crystal, system, theory, vibrational frequency in the harmonic approximation [1/cm], harmonic vibrational frequency of the deuterated defect (H → D) [1/cm]
wurtzite AlN, "O–H complex (O_N–H_i), charge 0, Cs symmetry, local vibrational mode: the 2nd highest of 3", r²SCAN, 1529, 1108